Computed values

According to B3LYP-D4/C-PCM with 12 explicit outer waters, the monocation [Cd(C6H5O2)(H2O)4]⁺ in water solution (octahedral, singlet, ligand bound by 1 phenolic O and 1 phenolic OH, protonated at coordinated phenolic O; ligand, in any protonation state: catecholate) has a mean bond length from Cd to the ligand's phenolic O of 2.239 Å, a mean bond length from Cd to the ligand's phenolic OH of 2.389 Å, a mean bond length from Cd to water of 2.357 Å, a number of hydrogen bonds donated to the outer waters of 9 and a number of hydrogen bonds accepted from the outer waters of 6.